Relaxed structures from a DFT study of interstitial Ni in Al8SbAs7 (F-43m)

They can include metastable forms and reference structures, such as a clean host or a free molecule. Learned potentials proposed many of the starting structures, and made any amorphous part.

A periodic cell (Al32As28NiSb4, charge +2, atomic moments summing to 1.5 μB), relaxed in r2SCAN with forces of up to 0.29 eV/Å left:
65
Lattice="0 11.485 0 -11.485 0 0 0 0 11.485" pbc="T T T"
As -2.872 2.839 0.008
Sb -5.736 5.746 0.008
As -0.012 5.733 0.011
As -8.643 8.608 0.01
As -5.748 11.47 0.012
Al -4.31 1.413 1.431
Al -1.45 4.282 1.408
Al -10.072 7.172 1.431
Al -4.104 7.381 1.352
Al -7.199 10.031 1.408
Al -9.991 1.489 1.494
Al -7.28 4.211 1.491
Al -1.446 10.037 1.5
Ni -5.498 5.959 2.688
As -5.738 2.877 2.882
As -0.018 2.866 2.87
As -8.618 5.741 2.886
As -2.935 5.738 2.875
As -5.744 8.544 2.877
As -0.005 8.606 2.874
As -8.611 11.465 2.872
As -2.877 11.476 2.874
Al -1.427 1.411 4.313
Al -7.263 1.484 4.263
Al -10.005 4.215 4.264
Al -1.512 7.263 4.267
Al -4.22 9.97 4.267
Al -10.069 10.056 4.312
Al -4.304 4.242 4.387
Al -7.245 7.175 4.382
As -5.75 5.734 5.742
Sb -0.007 5.735 5.732
Sb -5.749 11.475 5.731
As -0.001 11.48 5.747
As -2.845 2.845 5.761
As -8.628 2.854 5.763
As -8.636 8.637 5.76
As -2.874 8.608 5.776
Al -10.065 1.417 7.187
Al -4.249 1.482 7.236
Al -1.484 4.246 7.25
Al -7.196 4.283 7.182
Al -9.995 7.233 7.236
Al -4.31 7.172 7.186
Al -7.236 9.998 7.249
Al -1.423 10.057 7.178
As -8.614 0.003 8.618
As -2.865 0.003 8.598
As -11.477 2.869 8.618
As -5.752 2.868 8.622
As -8.609 5.728 8.623
As -2.876 5.742 8.62
As -11.477 8.614 8.598
As -5.738 8.607 8.619
Al -1.487 1.485 9.981
Al -4.21 4.213 9.993
Al -1.393 7.157 10.017
Al -7.267 7.275 9.993
Al -9.996 9.992 9.981
Al -4.323 10.09 10.018
Al -7.177 1.415 10.058
Al -10.065 4.306 10.058
As -2.772 8.709 11.387
Sb -11.462 0.018 11.467
As -8.623 2.858 11.468

A periodic cell (Al32As28NiSb4, charge +4), relaxed in r2SCAN:
65
Lattice="0 11.485 0 -11.485 0 0 0 0 11.485" pbc="T T T"
Sb -5.754 5.73 0.021
As -8.635 8.619 0.019
Sb -0.063 11.347 0.036
As -5.783 11.482 0.011
As -2.97 2.866 0.1
Ni -0.964 1.99 0.946
Al -1.438 4.439 1.414
Al -10.091 7.195 1.429
Al -7.206 10.068 1.427
Al -4.41 1.382 1.498
Al -9.978 1.602 1.462
Al -7.257 4.234 1.506
Al -4.268 7.261 1.514
Al -1.599 9.917 1.582
As -8.612 5.791 2.83
As -8.707 11.476 2.85
As -2.919 0.006 2.899
As -5.778 2.875 2.896
As -2.924 5.722 2.902
As -5.807 8.621 2.886
As -0.015 8.602 2.893
As -0.121 2.858 2.951
Al -7.295 1.512 4.223
Al -9.929 4.295 4.202
Al -1.536 7.262 4.247
Al -4.362 4.298 4.341
Al -7.198 7.174 4.332
Al -4.28 9.97 4.258
Al -10.11 10.055 4.329
Al -1.52 1.378 4.395
Sb -0.043 5.729 5.727
As -5.769 5.75 5.749
As -8.641 8.63 5.724
Sb -5.786 0.007 5.764
As -8.649 2.869 5.753
As -2.915 2.877 5.757
As -2.907 8.623 5.784
As -0.029 11.48 5.764
Al -10.095 1.435 7.16
Al -1.525 4.237 7.237
Al -7.188 4.328 7.168
Al -4.351 7.178 7.178
Al -9.977 7.251 7.226
Al -7.27 9.979 7.249
Al -1.448 10.068 7.186
Al -4.244 1.514 7.273
As -8.61 0.064 8.588
As -11.467 2.908 8.596
As -5.774 2.867 8.629
As -8.633 5.736 8.608
As -2.849 5.794 8.59
As -5.746 8.631 8.62
As -0.042 8.616 8.612
As -2.873 11.475 8.686
Al -4.224 4.3 9.906
Al -9.909 9.979 9.886
Al -1.489 1.606 9.955
Al -7.249 7.251 9.954
Al -7.18 1.434 10.075
Al -10.075 4.338 10.054
Al -1.449 7.194 10.074
Al -4.35 10.055 10.092
As -8.619 2.908 11.445
As -0.001 5.782 11.467
As -2.912 8.602 11.481

A periodic cell (Al32As28NiSb4), relaxed in r2SCAN with forces of up to 0.13 eV/Å left:
65
Lattice="0 11.485 0 -11.485 0 0 0 0 11.485" pbc="T T T"
As -5.781 0.027 0.03
Sb -0.007 0.011 0.013
As -8.632 2.893 0.014
As -2.882 2.883 0.023
As -0.027 5.778 0.027
As -8.626 8.63 0.034
As -2.893 8.632 0.01
Al -4.328 1.45 1.452
Al -10.006 1.51 1.514
Al -7.245 4.263 1.504
Al -1.448 4.323 1.451
Al -10.065 7.197 1.457
Al -4.26 7.244 1.503
Al -1.513 10.009 1.509
Al -7.195 10.059 1.461
As -8.633 0.005 2.892
As -2.889 0.022 2.888
As -5.754 2.885 2.888
As -0.021 2.886 2.888
As -2.885 5.75 2.887
As -8.625 5.756 2.877
As -5.751 8.623 2.879
As -0.013 8.633 2.888
Al -7.245 1.494 4.264
Al -1.454 1.452 4.327
Al -9.994 4.257 4.259
Al -4.324 4.32 4.323
Al -7.183 7.181 4.306
Al -1.498 7.242 4.262
Al -4.26 9.997 4.262
Al -10.109 10.1 4.327
As -8.626 8.643 5.682
As -0.032 0.029 5.778
As -8.624 2.872 5.753
As -2.887 2.889 5.755
Sb -11.473 5.761 5.758
As -5.759 5.759 5.759
As -2.873 8.623 5.752
Sb -5.761 11.476 5.765
Al -10.07 1.459 7.198
Al -4.263 1.498 7.247
Al -7.178 4.295 7.181
Al -1.5 4.267 7.244
Al -4.302 7.18 7.18
Al -1.461 10.064 7.197
Al -10.014 7.273 7.272
Al -7.281 10.025 7.279
Ni -7.638 7.637 7.616
As -8.644 0.041 8.644
As -2.896 0.005 8.635
As -5.752 2.873 8.628
As -0.013 2.893 8.632
As -8.626 5.685 8.629
As -2.877 5.755 8.626
As -5.69 8.634 8.62
As -0.037 8.636 8.635
Al -1.51 1.505 10.008
Al -4.254 4.253 9.998
Al -7.262 7.259 10.014
Al -9.997 9.992 10.004
Al -7.199 1.458 10.071
Al -10.1 4.325 10.101
Al -1.459 7.195 10.068
Al -4.336 10.095 10.103
Sb -5.753 5.754 11.482

A periodic cell (Al32As28NiSb4, charge -2), relaxed in r2SCAN with forces of up to 0.15 eV/Å left:
65
Lattice="0 11.485 0 -11.485 0 0 0 0 11.485" pbc="T T T"
As -5.77 0.016 0.024
As -8.631 2.903 0.026
As -2.839 2.85 0.009
As -0.003 5.783 0.004
As -2.887 8.643 0.019
As -8.59 8.625 0.163
Al -10.05 1.423 1.423
Al -4.306 1.44 1.44
Al -1.428 4.316 1.429
Al -1.416 10.07 1.417
Al -7.227 4.256 1.495
Al -10.064 7.196 1.487
Al -4.245 7.236 1.488
Al -7.184 10.076 1.512
As -0.008 2.85 2.84
As -8.64 0.023 2.904
As -2.848 0.011 2.85
As -5.737 2.872 2.881
As -8.605 5.736 2.871
As -2.871 5.738 2.873
As -5.726 8.609 2.874
As -0.018 8.643 2.888
Al -9.977 4.217 4.214
Al -1.486 7.236 4.246
Al -4.227 9.983 4.227
Al -1.439 1.44 4.308
Al -7.235 1.484 4.261
Al -4.318 4.314 4.319
Al -7.181 7.178 4.294
Al -10.059 10.049 4.346
As -8.612 2.867 5.73
As -2.881 2.872 5.737
Sb -11.462 5.722 5.716
As -5.748 5.745 5.749
As -8.601 8.593 5.687
As -2.873 8.609 5.726
Sb -5.742 11.449 5.743
As -0.022 0.016 5.771
Al -10.083 1.495 7.192
Al -4.259 1.484 7.236
Al -7.176 4.275 7.177
Al -1.494 4.255 7.228
Al -4.291 7.178 7.182
Al -1.511 10.076 7.185
Al -10.093 7.286 7.281
Al -7.314 10.079 7.317
Ni -8.058 8.026 8.065
As -2.902 0.023 8.642
As -8.635 0.171 8.636
As -5.729 2.866 8.612
As -0.025 2.903 8.633
As -8.583 5.687 8.583
As -2.868 5.735 8.606
As -5.686 8.593 8.602
As -0.161 8.626 8.591
Al -9.437 9.433 9.439
Al -4.212 4.216 9.977
Al -10.045 4.342 10.047
Al -1.422 1.424 10.051
Al -7.19 1.495 10.084
Al -1.486 7.196 10.064
Al -7.281 7.284 10.097
Al -4.345 10.049 10.06
Sb -11.286 11.305 11.286
Sb -5.713 5.722 11.463

A periodic cell (Al32As28NiSb4, charge -1, atomic moments summing to 0.2 μB), relaxed in r2SCAN with forces of up to 0.19 eV/Å left:
65
Lattice="0 11.485 0 -11.485 0 0 0 0 11.485" pbc="T T T"
As -5.762 0.018 0.014
As -8.633 2.886 0.013
As -2.882 2.885 0.017
As -0.014 5.769 0.015
As -2.889 8.634 0.015
As -8.641 8.653 0.073
Al -4.322 1.446 1.449
Al -1.446 4.322 1.446
Al -10.009 1.504 1.504
Al -7.246 4.25 1.503
Al -10.066 7.196 1.471
Al -4.256 7.24 1.498
Al -1.509 10.004 1.51
Al -7.19 10.069 1.47
As -8.633 0.017 2.887
As -2.882 0.021 2.884
As -5.746 2.878 2.883
As -0.018 2.883 2.882
As -8.621 5.745 2.872
As -2.88 5.748 2.88
As -5.741 8.62 2.869
As -0.013 8.637 2.891
Al -1.448 1.445 4.325
Al -7.247 1.496 4.255
Al -9.991 4.252 4.256
Al -4.318 4.314 4.322
Al -7.19 7.186 4.289
Al -1.499 7.243 4.255
Al -4.254 9.987 4.254
Al -10.07 10.069 4.326
As -8.619 2.868 5.741
As -2.88 2.877 5.75
As -8.626 8.619 5.667
As -2.87 8.62 5.743
As -0.013 0.016 5.765
Sb -11.483 5.753 5.757
As -5.752 5.753 5.755
Sb -5.759 11.473 5.755
Al -10.065 1.466 7.196
Al -4.256 1.492 7.245
Al -7.185 4.279 7.186
Al -1.5 4.25 7.248
Al -4.289 7.186 7.193
Al -1.469 10.065 7.192
Al -10.043 7.29 7.295
Al -7.295 10.035 7.297
Ni -7.815 7.81 7.818
As -2.887 0.017 8.632
As -8.644 0.072 8.646
As -5.74 2.866 8.619
As -0.01 2.888 8.634
As -8.614 5.664 8.614
As -2.871 5.744 8.622
As -5.664 8.621 8.629
As -0.069 8.648 8.639
Al -1.507 1.507 10.004
Al -4.258 4.253 9.99
Al -7.298 7.295 10.044
Al -9.973 9.972 9.972
Al -7.195 1.466 10.065
Al -10.072 4.327 10.075
Al -1.469 7.196 10.066
Al -4.322 10.069 10.072
Sb -5.761 5.753 11.48
Sb 0.001 11.48 11.479

A periodic cell (Al32As28NiSb4, charge +1, atomic moments summing to 0.8 μB), relaxed in r2SCAN:
65
Lattice="0 11.485 0 -11.485 0 0 0 0 11.485" pbc="T T T"
As -5.75 0 0.003
Sb -0.013 0.012 0.001
As -8.611 2.871 0.003
As -2.877 2.886 0.007
As -11.482 5.753 0.006
As -2.889 8.589 0.007
As -8.654 8.661 0.043
Al -4.287 1.398 1.411
Al -1.393 4.288 1.422
Al -10.079 7.187 1.45
Al -9.997 1.491 1.496
Al -7.287 4.292 1.506
Al -4.263 7.244 1.537
Al -1.504 9.994 1.487
Al -7.181 10.08 1.451
Ni -4.834 4.81 2.046
As -8.62 0.016 2.888
As -2.866 0.003 2.875
As -5.737 2.817 2.868
As -11.482 2.864 2.881
As -2.808 5.706 2.909
As -8.639 5.776 2.891
As -5.765 8.621 2.88
As -0.009 8.638 2.879
Al -4.272 10.018 4.245
Al -1.432 1.431 4.313
Al -7.3 1.518 4.309
Al -10.018 4.273 4.253
Al -7.186 7.185 4.328
Al -1.512 7.326 4.297
Al -10.064 10.07 4.33
Al -4.307 4.341 4.416
Sb -5.758 0.022 5.739
Sb -0.026 5.767 5.737
As -8.626 8.627 5.746
As -0.009 0.014 5.757
As -8.648 2.92 5.777
As -2.869 2.856 5.758
As -5.765 5.766 5.783
As -2.916 8.655 5.774
Al -10.069 1.444 7.19
Al -4.258 1.485 7.249
Al -7.185 4.33 7.206
Al -1.494 4.262 7.239
Al -4.33 7.189 7.199
Al -10.008 7.258 7.243
Al -7.256 10.016 7.234
Al -1.441 10.074 7.19
As -8.624 0.023 8.621
As -2.878 0.002 8.632
As -11.483 2.891 8.624
As -5.756 2.87 8.613
As -8.62 5.762 8.64
As -2.869 5.763 8.608
As -5.748 8.649 8.617
As -0.021 8.625 8.622
Al -1.495 1.506 9.992
Al -4.231 4.239 9.956
Al -7.305 7.353 9.987
Al -10.014 10.017 9.99
Al -7.175 1.434 10.059
Al -10.054 4.324 10.069
Al -1.434 7.173 10.06
Al -4.315 10.056 10.07
Sb -5.788 5.754 11.386

A periodic cell (Al32As28NiSb4, charge +3, atomic moments summing to 0.7 μB), relaxed in r2SCAN:
65
Lattice="0 11.485 0 -11.485 0 0 0 0 11.485" pbc="T T T"
Sb -5.738 5.72 0.008
As -8.616 8.599 0.01
Sb -0.032 11.323 0.025
As -5.764 11.463 0.009
As -2.942 2.849 0.078
Ni -0.937 1.949 0.933
Al -1.426 4.409 1.426
Al -10.067 7.173 1.431
Al -7.185 10.041 1.428
Al -4.385 1.37 1.49
Al -9.962 1.579 1.488
Al -7.231 4.226 1.496
Al -4.267 7.237 1.513
Al -1.572 9.902 1.571
As -8.595 5.759 2.836
As -5.762 2.854 2.891
As -0.084 2.854 2.94
As -2.903 5.713 2.897
As -5.773 8.606 2.882
As -0.003 8.578 2.892
As -8.674 11.451 2.853
As -2.895 11.469 2.894
Al -7.265 1.49 4.242
Al -9.923 4.295 4.238
Al -4.339 4.282 4.337
Al -7.177 7.162 4.322
Al -1.515 7.236 4.266
Al -10.09 10.031 4.33
Al -4.268 9.962 4.269
Al -1.492 1.372 4.384
As -8.627 2.85 5.744
As -5.749 5.733 5.746
Sb -0.015 5.718 5.732
As -8.62 8.605 5.729
As -2.894 2.855 5.76
As -2.884 8.605 5.77
Sb -5.756 11.466 5.753
As -0.01 11.465 5.76
Al -10.069 1.417 7.163
Al -1.497 4.226 7.232
Al -7.169 4.307 7.167
Al -9.969 7.231 7.232
Al -4.324 7.161 7.175
Al -7.24 9.966 7.24
Al -1.428 10.041 7.182
Al -4.243 1.492 7.266
As -8.592 0.03 8.59
As -11.458 2.878 8.603
As -5.747 2.852 8.626
As -8.609 5.717 8.605
As -2.838 5.76 8.594
As -5.732 8.604 8.617
As -0.013 8.6 8.614
As -2.86 11.447 8.665
Al -4.234 4.295 9.927
Al -9.903 9.966 9.905
Al -1.487 1.572 9.959
Al -7.234 7.231 9.968
Al -7.165 1.417 10.069
Al -10.056 4.318 10.052
Al -1.431 7.172 10.067
Al -4.333 10.031 10.087
As -8.606 2.881 11.455
As -11.473 5.756 11.473
As -2.894 8.579 11.484

A periodic cell (Al32As28NiSb4, charge +2, atomic moments summing to 1.6 μB), relaxed in r2SCAN with forces of up to 0.14 eV/Å left:
65
Lattice="0 11.485 0 -11.485 0 0 0 0 11.485" pbc="T T T"
Sb -11.48 0.005 0
As -2.916 2.846 0.012
As -11.472 5.699 0
Sb -5.736 5.738 0.002
As -8.6 8.58 0.004
As -5.738 11.446 0.004
Al -10.058 7.153 1.429
Al -4.267 1.316 1.475
Al -9.972 1.46 1.518
Al -7.288 4.283 1.545
Al -1.421 4.303 1.455
Al -4.191 7.217 1.525
Al -7.18 10.009 1.452
Al -1.466 9.962 1.487
As -5.719 2.847 2.813
As -11.478 2.845 2.873
As -2.845 5.715 2.887
As -8.636 5.751 2.906
As -11.465 8.593 2.867
As -5.735 8.581 2.875
As -8.609 11.437 2.875
As -2.828 11.438 2.899
Al -7.243 1.462 4.228
Al -1.475 7.229 4.249
Al -1.408 1.405 4.327
Al -9.996 4.226 4.269
Al -4.284 4.294 4.306
Al -7.162 7.153 4.33
Al -10.047 10.017 4.317
Al -4.241 9.971 4.262
Sb -5.734 0.009 5.746
As -8.594 2.845 5.743
As -2.863 2.847 5.741
Sb -11.469 5.745 5.736
As -5.733 5.697 5.741
As -8.6 8.592 5.739
As -2.855 8.603 5.738
As -11.471 11.452 5.74
Al -4.307 7.169 7.136
Al -10.052 1.405 7.157
Al -1.452 4.226 7.204
Al -7.183 4.3 7.183
Al -9.984 7.227 7.232
Al -7.221 9.966 7.219
Al -1.411 10.023 7.165
Al -4.207 1.462 7.256
As -2.797 5.789 8.549
As -11.469 2.847 8.61
As -8.62 5.712 8.602
As -11.471 8.601 8.613
As -5.722 8.588 8.603
As -8.631 11.44 8.584
As -2.856 11.434 8.61
As -5.74 2.845 8.686
Al -4.136 4.329 9.897
Al -7.253 7.217 9.939
Al -7.214 1.319 10.029
Al -1.496 1.462 9.954
Al -10.04 4.291 10.039
Al -9.991 9.969 9.994
Al -4.291 10.015 10.041
Al -1.387 7.169 10.063
Ni -5.632 3.01 11.432
As -8.563 2.837 11.476
As -2.856 8.588 11.476

A periodic cell (Al32As28NiSb4, charge +1, atomic moments summing to 0.8 μB), relaxed in r2SCAN with forces of up to 0.10 eV/Å left:
65
Lattice="0 11.485 0 -11.485 0 0 0 0 11.485" pbc="T T T"
As -8.634 2.876 0.01
As -2.888 2.854 0.029
As -0.033 5.743 0.025
As -2.91 8.603 0.008
As -5.784 11.476 0.024
Sb -0.007 11.461 0.041
Sb -5.737 5.711 0.054
Al -4.342 1.422 1.45
Al -10.027 1.538 1.511
Al -7.262 4.234 1.522
Al -1.462 4.306 1.453
Al -10.043 7.12 1.46
Al -4.263 7.231 1.528
Al -7.178 10.031 1.475
Al -1.571 10.002 1.501
Ni -9.701 9.65 1.852
As -2.91 0.01 2.901
As -8.642 0.055 2.911
As -5.751 2.869 2.893
As -0.045 2.877 2.9
As -8.624 5.726 2.912
As -2.887 5.733 2.899
As -5.773 8.599 2.902
As -0.081 8.609 2.888
Al -1.461 1.426 4.336
Al -7.175 1.498 4.326
Al -10.012 4.229 4.274
Al -4.329 4.305 4.345
Al -7.192 7.159 4.345
Al -1.522 7.173 4.332
Al -4.265 9.977 4.271
Al -10.039 10.048 4.379
As -8.63 2.853 5.765
As -2.895 2.862 5.767
Sb -11.479 5.712 5.793
As -5.762 5.731 5.772
As -8.625 8.593 5.776
As -2.892 8.604 5.769
Sb -5.738 11.448 5.795
As -0.032 11.475 5.76
Al -10.078 1.423 7.19
Al -7.189 4.301 7.203
Al -4.329 7.156 7.2
Al -1.463 10.047 7.197
Al -4.261 1.489 7.274
Al -1.519 4.232 7.269
Al -10.01 7.231 7.276
Al -7.263 9.98 7.271
As -8.635 0.008 8.626
As -5.772 2.862 8.641
As -0.011 2.862 8.641
As -2.894 5.733 8.641
As -5.751 8.611 8.634
As -0.044 8.605 8.627
As -2.885 11.475 8.648
As -8.63 5.739 8.651
Al -1.503 1.485 10.02
Al -4.262 4.229 10.014
Al -7.176 7.182 10.008
Al -10.026 9.993 9.967
Al -7.203 1.426 10.075
Al -10.077 4.313 10.081
Al -1.463 7.168 10.075
Al -4.339 10.053 10.078
As -8.646 8.591 11.45

A periodic cell (Al32As28NiSb4), relaxed in r2SCAN with forces of up to 0.11 eV/Å left:
65
Lattice="0 11.485 0 -11.485 0 0 0 0 11.485" pbc="T T T"
Sb -11.459 0.008 0.028
As -2.88 2.849 0.018
Sb -5.727 5.742 0.026
As -8.618 8.59 0.017
Al -4.325 1.382 1.41
Al -7.257 4.225 1.449
Al -1.45 4.291 1.442
Al -10.092 7.148 1.405
Al -7.179 10.023 1.441
Al -9.962 1.512 1.53
Al -4.233 7.236 1.519
Al -1.489 9.981 1.49
As -5.688 2.878 2.861
As -0.034 2.855 2.874
As -2.857 5.735 2.888
As -8.617 5.793 2.866
As -11.48 8.595 2.868
As -5.737 8.61 2.886
As -8.613 11.444 2.874
As -2.88 11.472 2.867
Ni -7.71 3.795 3.787
Al -7.244 1.456 4.244
Al -1.45 1.413 4.306
Al -10.022 4.213 4.256
Al -4.293 4.308 4.324
Al -7.169 7.177 4.321
Al -1.479 7.228 4.264
Al -10.052 10.027 4.307
Al -4.241 9.983 4.262
As -2.861 2.861 5.743
As -5.737 5.737 5.747
As -8.607 8.61 5.745
As -0.007 11.464 5.727
Sb -5.723 0.008 5.757
As -8.589 2.869 5.827
Sb -11.461 5.742 5.762
As -2.862 8.604 5.757
Al -10.076 1.392 7.171
Al -1.488 4.24 7.236
Al -7.15 4.319 7.216
Al -4.302 7.165 7.184
Al -7.226 9.984 7.236
Al -1.427 10.042 7.186
Al -4.231 1.497 7.258
Al -9.971 7.24 7.259
As -11.484 2.853 8.605
As -5.733 2.864 8.637
As -8.603 5.738 8.636
As -2.871 5.731 8.618
As -5.735 8.602 8.616
As -0.002 8.607 8.627
As -8.617 11.469 8.607
As -2.862 11.469 8.627
Al -7.184 1.413 10.038
Al -1.484 1.48 10.008
Al -4.243 4.241 10.012
Al -10.057 4.29 10.036
Al -7.224 7.229 10.011
Al -9.989 9.981 10.007
Al -1.437 7.158 10.053
Al -4.309 10.035 10.055
As -8.624 2.849 11.448
As -0.018 5.702 11.473
As -2.867 8.602 11.481
As -5.767 11.456 11.474

A periodic cell (Al32As28NiSb4), relaxed in r2SCAN with forces of up to 0.10 eV/Å left:
65
Lattice="0 11.485 0 -11.485 0 0 0 0 11.485" pbc="T T T"
As -8.615 2.843 0.001
As -2.879 2.837 0.007
As -11.484 5.719 0.014
As -8.626 8.575 0.013
As -2.872 8.6 0.012
As -5.75 11.462 0.012
Al -4.32 1.409 1.445
Al -1.447 4.285 1.424
Al -7.19 10.021 1.428
Al -9.99 1.444 1.484
Al -7.233 4.214 1.503
Al -10.069 7.148 1.457
Al -4.242 7.191 1.484
Al -1.49 9.962 1.515
As -0.039 2.805 2.842
As -5.777 8.546 2.844
As -5.733 2.852 2.889
As -8.626 5.709 2.873
As -2.873 5.703 2.871
As -0.011 8.576 2.907
As -8.619 11.444 2.88
As -2.879 11.459 2.874
Al -9.993 4.147 4.185
Al -4.283 9.934 4.187
Al -1.449 1.392 4.326
Al -7.235 1.459 4.25
Al -4.306 4.297 4.334
Al -7.201 7.135 4.319
Al -1.523 7.193 4.275
Al -10.063 10.023 4.325
As -8.623 2.834 5.742
As -2.866 2.849 5.742
Sb -11.398 5.694 5.711
As -5.775 5.714 5.744
As -8.608 8.599 5.746
Sb -5.728 11.436 5.727
As -2.894 8.661 5.762
As -11.483 11.467 5.753
Ni -2.084 6.645 6.663
Al -10.065 1.419 7.183
Al -4.239 1.454 7.223
Al -7.197 4.282 7.168
Al -1.513 4.251 7.237
Al -4.371 7.148 7.181
Al -9.967 7.211 7.247
Al -7.232 9.973 7.246
Al -1.428 10.049 7.195
As -5.775 2.812 8.581
As -0.003 2.876 8.61
As -8.61 5.707 8.63
As -5.743 8.601 8.635
As -0.011 8.572 8.607
As -8.622 11.468 8.613
As -2.872 11.464 8.631
As -2.904 5.73 8.688
Al -1.488 1.484 9.99
Al -4.284 4.155 9.973
Al -7.235 7.208 10.005
Al -9.987 9.948 9.981
Al -7.187 1.396 10.061
Al -10.057 4.287 10.066
Al -1.433 7.159 10.081
Al -4.31 10.035 10.07
Sb -5.734 5.693 11.473
Sb -0.005 11.442 11.471

A periodic cell (Al32As28NiSb4, charge -1, atomic moments summing to 0.2 μB), relaxed in r2SCAN with forces of up to 0.17 eV/Å left:
65
Lattice="0 11.485 0 -11.485 0 0 0 0 11.485" pbc="T T T"
As -8.61 2.869 0.043
As -2.869 2.875 0.038
As -11.466 5.723 0.009
As -8.613 8.615 0.036
As -2.864 8.603 0.016
As -5.733 11.479 0.004
Sb -0.013 0.026 0.051
Sb -5.774 5.747 0.055
Al -4.297 1.42 1.451
Al -1.426 4.303 1.461
Al -10.05 7.163 1.457
Al -4.237 7.241 1.533
Al -7.163 10.036 1.45
Al -1.503 9.97 1.534
Al -9.973 1.506 1.554
Al -7.255 4.222 1.562
As -5.708 2.857 2.888
As -0.003 2.878 2.907
As -8.624 5.743 2.912
As -2.861 5.731 2.894
As -11.472 8.6 2.895
As -5.743 8.61 2.901
As -8.598 11.453 2.882
As -2.87 11.483 2.9
Al -7.224 1.478 4.236
Al -1.422 1.421 4.325
Al -10.012 4.26 4.292
Al -4.298 4.294 4.329
Al -7.171 7.157 4.328
Al -1.497 7.236 4.272
Al -10.039 10.035 4.324
Al -4.244 9.98 4.28
As -8.596 2.86 5.712
As -2.855 2.858 5.739
As -8.611 8.59 5.739
As -5.741 5.718 5.768
Sb -0.016 5.747 5.809
As -2.866 8.607 5.776
As -11.463 11.478 5.763
Sb -5.749 11.48 5.791
Al -10.062 1.444 7.224
Al -7.196 4.311 7.227
Al -4.302 7.156 7.199
Al -1.421 10.038 7.197
Al -4.202 1.492 7.267
Al -1.528 4.223 7.285
Al -9.978 7.258 7.283
Al -7.239 9.928 7.264
Ni -7.752 2.005 7.804
As -5.674 2.876 8.633
As -0.007 2.87 8.639
As -8.611 5.758 8.643
As -5.711 8.592 8.638
As -0.002 8.621 8.648
As -8.612 11.422 8.637
As -2.849 11.459 8.632
As -2.88 5.745 8.652
Al -1.514 1.506 10.008
Al -7.246 7.254 10.011
Al -7.196 1.449 10.089
Al -10.018 4.274 10.051
Al -4.25 4.265 10.053
Al -1.428 7.167 10.076
Al -10.013 9.992 10.051
Al -4.294 10.037 10.066

A periodic cell (Al32As28NiSb4, charge -2), relaxed in r2SCAN with forces of up to 0.13 eV/Å left:
65
Lattice="0 11.485 0 -11.485 0 0 0 0 11.485" pbc="T T T"
As -0.013 5.714 0.01
Sb -5.764 5.754 0.029
As -8.624 8.612 0.008
Sb -0.004 11.483 0.004
Al -10.067 7.162 1.437
Al -7.176 10.054 1.428
Al -9.954 1.484 1.489
Al -4.368 1.476 1.474
Al -7.311 4.269 1.503
Al -1.508 4.347 1.504
Al -4.28 7.291 1.509
Al -1.486 9.934 1.483
Ni -2.304 2.264 2.307
As -5.87 2.861 2.833
As -2.839 11.419 2.836
As -11.423 2.845 2.853
As -8.644 5.775 2.896
As -2.875 5.876 2.873
As -11.461 8.604 2.877
As -5.78 8.641 2.89
As -8.61 11.46 2.87
Al -3.655 3.648 3.654
Al -4.252 10.014 4.248
Al -7.286 1.51 4.258
Al -10.017 4.251 4.259
Al -1.512 7.291 4.277
Al -10.045 10.043 4.307
Al -1.477 1.476 4.367
Al -7.14 7.138 4.374
Sb -5.749 0.035 5.746
As -5.663 5.678 5.662
As -8.612 8.618 5.743
As -11.475 11.48 5.73
As -8.627 2.898 5.769
Sb -0.032 5.752 5.761
As -2.893 8.642 5.776
As -2.837 2.863 5.869
Al -7.134 4.383 7.131
Al -4.377 7.139 7.137
Al -10.052 1.437 7.168
Al -9.994 7.242 7.241
Al -7.238 9.999 7.236
Al -1.432 10.055 7.173
Al -4.261 1.51 7.283
Al -1.505 4.27 7.308
As -8.618 0.01 8.615
As -11.458 2.873 8.616
As -5.771 2.897 8.624
As -8.617 5.744 8.613
As -2.9 5.774 8.641
As -5.745 8.618 8.61
As -0.012 8.613 8.621
As -2.873 11.462 8.608
Al -7.172 1.437 10.048
Al -1.49 1.484 9.954
Al -4.263 4.251 10.015
Al -7.245 7.243 9.99
Al -9.998 9.992 9.995
Al -4.309 10.043 10.043
Al -10.053 4.309 10.05
Al -1.439 7.161 10.063
As -2.856 2.845 11.421
As -8.619 2.873 11.454
As -2.88 8.603 11.457
As -5.733 11.48 11.471

A periodic cell (Al32As28NiSb4, charge +2, atomic moments summing to 1.5 μB), relaxed in r2SCAN with forces of up to 0.15 eV/Å left:
65
Lattice="0 11.485 0 -11.485 0 0 0 0 11.485" pbc="T T T"
Sb -11.471 0.009 0.007
As -2.862 2.897 0.006
Sb -5.748 5.779 0.007
Al -10.023 7.226 1.335
Al -4.303 1.464 1.422
Al -1.42 4.34 1.415
Al -7.143 10.101 1.405
Al -9.981 1.534 1.483
Al -7.211 4.244 1.468
Al -4.221 7.265 1.484
Al -1.528 10.044 1.467
As -8.574 0.055 2.835
As -11.401 8.66 2.843
As -5.7 8.672 2.835
As -2.858 0.045 2.88
As -11.48 2.922 2.869
As -5.724 2.908 2.878
As -2.837 5.763 2.872
As -8.592 5.851 2.855
Al -7.223 1.534 4.243
Al -9.944 4.293 4.207
Al -1.462 7.3 4.206
Al -4.221 10.021 4.244
Al -1.41 1.465 4.311
Al -4.296 4.348 4.31
Al -7.068 7.225 4.282
Al -10.021 10.168 4.28
Ni -10.203 7.074 4.451
As -11.476 0.034 5.736
Sb -5.747 0.01 5.732
As -8.608 2.922 5.744
As -2.894 2.866 5.728
As -5.723 5.769 5.737
As -2.835 8.634 5.743
As -8.586 8.654 5.657
Sb -0.106 5.648 5.854
Al -10.052 1.465 7.156
Al -4.264 1.493 7.248
Al -7.152 4.339 7.168
Al -4.295 7.197 7.157
Al -9.944 7.3 7.212
Al -1.419 10.091 7.168
Al -7.211 10.041 7.269
Al -1.63 4.135 7.373
As -8.62 0.045 8.601
As -2.861 0.015 8.609
As -11.469 2.868 8.638
As -5.743 2.898 8.609
As -8.608 5.763 8.584
As -2.895 5.78 8.64
As -11.48 8.635 8.584
As -5.722 8.628 8.599
Al -7.16 1.462 10.046
Al -1.499 1.494 10.012
Al -10.051 4.349 10.04
Al -4.265 4.26 10.014
Al -1.41 7.196 10.041
Al -7.225 7.268 9.97
Al -9.979 10.022 9.97
Al -4.302 10.085 10.044
As -5.721 0.04 11.467
As -8.619 2.907 11.465
As -11.476 5.77 11.471
As -2.855 8.629 11.462
As -8.576 8.672 11.451
